Within DFT-HSE06, TiZrCa₂O₆ (P2₁/c, monoclinic) is found to have a calculated direct band gap of 4.58 eV and a calculated band gap including spin-orbit coupling of 4.57 eV.
Within DFT-r2SCAN, PdAcSi₃ (I4mm, tetragonal) is found to have a d_NN(Pd–Si) of 2.47 Å and a d_NN(Ac–Si) of 3.26 Å.
Ni4ZnIn (C2/m) was studied in DFT-r2SCAN, where its second-order elastic constant C11 equals 237 GPa, its second-order elastic constant C12 equals 166 GPa, its second-order elastic constant C13 equals 122 GPa, its second-order elastic constant C22 equals 195 GPa, its second-order elastic constant C23 equals 151 GPa and its second-order elastic constant C33 equals 216 GPa.
NbV5W6 (Immm) was studied in DFT-r2SCAN, where its Nb 4d projected DOS at the Fermi level (states/eV per Nb atom) equals 0.44, its V 3d projected DOS at the Fermi level (states/eV per V atom) equals 0.82 and its W 5d projected DOS at the Fermi level (states/eV per W atom) equals 0.59.
Pd8Ge2P (C2/m) was studied in DFT-r2SCAN, where its second-order elastic constant C46 equals 16.1 GPa.
Within r²SCAN+rVV10, SrYAuTe3 (P21/m) is found to have a modulus of rigidity (G) of 15.3 GPa, a modulus of elasticity of 40.6 GPa, a Poisson's coefficient ν of 0.33, a calculated density of 6.79 g/cm^3, a bulk modulus of elasticity of 38.7 GPa and a universal anisotropy index A^U of 3.9.
Within r²SCAN shifted to the HSE06 gap with spin–orbit coupling, ZrGaBiO₅ (C2/c, monoclinic) is found to have a refractive index extrapolated to infinite wavelength of 2.24, a high-frequency dielectric constant of 5.01, a refractive index at 589 nm of 2.35, a long-wavelength birefringence of 0.117, a refractive-index anisotropy at 589 nm of 0.130 and an Abbe coefficient of 13.
Cr4P3 (C2/m) was studied in DFT-r2SCAN, where its plasma frequency ω_p equals 1.39 eV, its square root of the mean-square Fermi velocity equals 1.51 ×10⁵ m/s, its electrical resistivity times electron MFP equals 42.3 ×10⁻¹⁶ Ω m², its min. plasma freq. equals 1.32 eV, its ħω_p (max) equals 1.52 eV and its resistivity scaling figure of merit ρλ for the best axis equals 37.0 ×10⁻¹⁶ Ω m².
Within r²SCAN shifted to the HSE06 gap, SrCuO₄ (P1̄, triclinic) is found to have a refractive index extrapolated to infinite wavelength of 2.22, a high-frequency dielectric constant of 4.94, a refractive index at 589 nm of 2.45, a long-wavelength birefringence of 0.554, a refractive-index anisotropy at 589 nm of 0.697 and an Abbe coefficient of 5.3.
Within DFT-r2SCAN, AgAsO₃ (C2/c, monoclinic) is found to have a formation energy of -0.95 eV/atom.
Within r²SCAN+U, TiFeF₆ (Immm, orthorhombic) is found to have a conduction-band effective mass of 14.00 m_e.
TaMnFeAl (F-43m) was studied in r²SCAN with spin–orbit coupling, where its Ta orbital moment for magnetization along the a axis equals -0.039 μ_B, its Fe orbital moment for magnetization along the a axis equals 0.073 μ_B and its Al orbital moment for magnetization along the a axis equals 0.003 μ_B.